First-principles data

| Crystal | Space group | System | Functional | Remark | Result |
|---|---|---|---|---|---|
| V3InO6 | R3, No. 146 | - | MACE-MPA-0 (machine-learned potential) | doubtful; without LO-TO splitting | highest optical phonon frequency at Γ 804 cm-1 |
| InAlPAs | Pmm2, No. 25 | at 1 GPa | PET-OMat-S (machine-learned potential) | - | volume per atom 24.4 Å³ per atom |